Computed values

Q: What does DFT (r2SCAN) give for SrLaIn6 (Pmm2)?
A: The DOS at the Fermi level is 0.41 per eV per atom.

Q: What does DFT (r2SCAN) give for ZnFe₃V₂ (P4/mmm)?
A: The V 3d PDOS per atom integrated over occupied states is 3.9, the vanadium 3d band centre (filled states only, Fermi level at zero) is -2.50 eV, the Fe 3d PDOS per atom integrated over occupied states is 6.8, the iron 3d band centre (filled states only, Fermi level at zero) is -2.77 eV, the Zn 3d PDOS per atom integrated over occupied states is 9.9 and the zinc 3d band centre (filled states only, Fermi level at zero) is -7.58 eV.